Calculations on the (10-10) surface of Ni5Al (space group P-62m) (14.9 Å film) with r²SCAN+rVV10 yield a calculated band gap of 0.0 eV. Calculations on the (10$\bar{1}$0) ScPtNiGa surface (space group P6$_3$mc) (slab thickness = 7.2 Å) with hybrid DFT (HSE06) yield a calculated band gap of 0.0 eV. Calculations on a sheet of GaSF (space group Pnnm) (2 layers) with HSE06+D3 yield a calculated band gap of 4.9 eV. With hybrid DFT (HSE06), we obtain for the (11$\bar{2}$0) B$_4$PAsSb$_2$ surface (space group R3m) (slab thickness = 5.2 Å) a calculated band gap of 0.0 eV.